gaseous ZrOCl, name: chlorooxozirconium | ωB97X-D3(BJ) | zero-point energy: 0.098 eV
pair of neutral Ti atoms in vacuum, lowest-energy electronic solution found, vs. two non-interacting atoms | scalar-relativistic Hartree-Fock (remark: not checked against measurements) | interaction potential at an internuclear distance of 0.2 Å: 9235.8 eV | interaction potential at an internuclear distance of 0.25 Å: 5779.1 eV | interaction potential at an internuclear distance of 0.3 Å: 3775.6 eV | interaction potential at an internuclear distance of 0.35 Å: 2538.8 eV | interaction potential at an internuclear distance of 0.4 Å: 1765.4 eV | interaction potential at an internuclear distance of 0.45 Å: 1272.9 eV